Simulation summary

an O vacancy with added 2 H near the interface of amorphous HfO2 on monolayer MoS2, 1.1 Å into the amorphous HfO2 from interface 1 by TASK (remark: one site in one model; one charge is only metastable; the passivant doesn't stay bonded at the defect; the defect moves or rebonds away from this site; the same calculation in HSE06 missed its lab check) -> (+4/+2) charge transition level above the VBM of monolayer MoS2 1.99 eV
(V_N + F) complex near the h-BN/monolayer-MoS2 interface, 1.8 Å into the h-BN from interface 1 by r²SCAN+rVV10 (remark: one site in one model; a metastable level in HSE06; includes a wider rearrangement of the stack; the same calculation in HSE06 missed its lab check) -> (+2/+1) charge transition level above the VBM of monolayer MoS2 1.45 eV
interstitial hydrogen near the interface between amorphous Al2O3 and monolayer MoS2, 0.1 Å into the monolayer MoS2 from interface 2, bonded to 1 O at charge +1, bonded to 1 Al at charge -1 by TASK (remark: one site in one model; one charge is only metastable; includes a wider rearrangement of the stack; not converged with the cell's size; the same calculation in HSE06 missed its lab check) -> (0/-1) charge transition level above the VBM of monolayer MoS2 2.83 eV
an O vacancy near the interface of amorphous SiO2 on monolayer MoS2, 5.1 Å into the amorphous SiO2 from interface 1, at a site bonded to 2 Si by HSE06+D3(BJ) (remark: one site in one model; one charge is only metastable; this method missed its lab check) -> (+1/0) charge transition level above the VBM of monolayer MoS2 -0.54 eV, depth of the (+1/0) trap level below the conduction band edge of monolayer MoS2 2.66 eV, thermodynamic charge-state transition energy (+1/0) measured from the valence band top of amorphous SiO2 2.19 eV, E_CBM(a-SiO2) − ε(+1/0) 5.28 eV